Within PBEsol, Ti2Pt2GePb in R3m is found to have a min. optical phonon freq. at Γ (imag. as negative) of 72.40 cm^-1.